First-principles data

| Compound | Symmetry | System | Functional | Calculated bandgap [eV] |
|---|---|---|---|---|
| niobium molybdenum nitride (NbMoN2) | P3m1 | P = 8 GPa | DFT (PBE) | 0.0 |